{"compound": "C transport along the coincidence interface of Ru(0001) with TiN(111), Ti-terminated", "system": "near-coincidence 16:13 cell, rotated through 13.9°, TiN layer under 0.3% and 0.3% in-plane strain", "method": "RPBE", "remark": "the same calculation in r2SCAN missed its lab check; an idealized interface", "migration barrier of the interstitial C (along [2-1-10]) [eV]": 2.34, "migration barrier of the interstitial C (along [01-10]) [eV]": 2.34}
{"compound": "C diffusion along the Σ9 (221)[1-10] symmetric tilt grain boundary in fcc Ag", "method": "r²SCAN", "remark": "this method missed its lab check", "migration barrier of the interstitial C (along [1-10]) [eV]": 0.24, "migration barrier of the interstitial C (along [11-4]) [eV]": 0.79}
{"compound": "C diffusion along the coincidence interface of Rh(111) with bcc Ta(110)", "system": "coincidence lattice with 6:5 surface cells, θ = 19.5°, ε(Ta) = -0.4%, -2.4%", "method": "RPBE", "remark": "the same calculation in r2SCAN missed its lab check; an idealized interface; the defect probably lies lower away from the interface", "migration barrier of the interstitial C (along [-101]) [eV]": 0.85, "migration barrier of the interstitial C (along [1-21]) [eV]": 0.85}
{"compound": "C diffusion along the Σ5 (001) twist grain boundary in fcc Cu", "method": "r²SCAN", "remark": "this method missed its lab check", "migration barrier of the interstitial C (along [310]) [eV]": 0.70}